DFT results

Compound & Case & Functional & Remark & Solute segregation energy, referenced to a substitutional site in bulk Al (negative values favour segregation) [eV] \\
\hline
magnesium impurity at the CSL Σ3 (112)[1-10] symmetric tilt boundary in face-centred cubic aluminum & substituting for Al 0.7 Å from the boundary plane, one solute atom per 0.78 nm² & r2SCAN & this method missed its lab check & -0.09 \\